DFT results

the gas-phase dissociative ionization e⁻ + Hf(NMe2)3(OH) → Hf(NMe2)2(OH) + NMe2⁺ + 2 e⁻ by r²SCAN-D4//ωB97X-D3(BJ) (remark: not checked against measurements; a ground state's spin is unsure; the ion is taken intact, though it has a lower isomer) -> 0 K thermochemical limit for the reaction 12.44 eV
Cl-atom loss on electron ionization of gaseous GaCl3(PH3) (products: GaCl2(PH3)⁺ + Cl + 2 e⁻) by PBE0-D3(BJ)//ωB97X-D3(BJ) (remark: not checked against measurements) -> 0 K thermochemical limit for the reaction 11.00 eV
the gas-phase ion-pair formation e⁻ + PI → P⁺ + I⁻ + e⁻ by B2GP-PLYP-D3(BJ)//ωB97X-D3(BJ) (remark: not checked against measurements) -> 0 K thermochemical limit for the reaction 9.55 eV
H-atom loss on electron ionization of gaseous IrHCl3 (products: IrCl3⁺ + H + 2 e⁻) by B2GP-PLYP-D3(BJ)//ωB97X-D3(BJ) (remark: not checked against measurements; a ground state's spin is unsure) -> 0 K thermochemical limit for the reaction 11.90 eV
gas-phase dissociative electron attachment e⁻ + GaCl3(NCMe) → GaCl2(NCMe)⁻ (as loosely held pieces) + Cl, NCMe: acetonitrile by ωB97M-V//ωB97X-D3(BJ) (remark: not checked against measurements) -> 0 K thermochemical limit for the reaction 1.35 eV
dissociative ionization of gaseous InCl2(OH) into InCl(OH) + Cl⁺ + 2 e⁻ by electron impact by r²SCAN-D4//ωB97X-D3(BJ) (remark: not checked against measurements) -> 0 K thermochemical limit for the reaction 16.66 eV
Ir⁺ + H⁻ ion-pair channel in gas-phase electron–IrH collisions by PBE0-D3(BJ)//ωB97X-D3(BJ) (remark: not checked against measurements; includes a large, rough spin-orbit shift; a ground state's spin is unsure) -> 0 K thermochemical limit for the reaction 11.24 eV
gas-phase dissociative electron attachment e⁻ + MgH(tBu) → Mg(tBu) + H⁻ by B2GP-PLYP-D3(BJ)//ωB97X-D3(BJ) (remark: not checked against measurements) -> 0 K thermochemical limit for the reaction 2.23 eV
gas-phase dissociative ionization e⁻ + GeMe2(CF3) → GeMe2⁺ + CF3 + 2 e⁻ by r²SCAN-D4//ωB97X-D3(BJ) (remark: not checked against measurements) -> 0 K thermochemical limit for the reaction 9.86 eV
the gas-phase dissociative ionization e⁻ + BEtCl2 → BEtCl + Cl⁺ + 2 e⁻ by ωB97M-V//ωB97X-D3(BJ) (remark: not checked against measurements) -> 0 K thermochemical limit for the reaction 18.30 eV
the gas-phase dissociative ionization e⁻ + Ir(PH3) → Ir + PH3⁺ + 2 e⁻ by B2GP-PLYP-D3(BJ)//ωB97X-D3(BJ) (remark: not checked against measurements; includes a large, rough spin-orbit shift) -> 0 K thermochemical limit for the reaction 12.01 eV
dissociative electron ionisation of isolated Rh(SiH3)(CO)3 (products: Rh(CO)3, SiH3⁺, 2 e⁻) by ωB97M-V//ωB97X-D3(BJ) (remark: not checked against measurements) -> 0 K thermochemical limit for the reaction 10.89 eV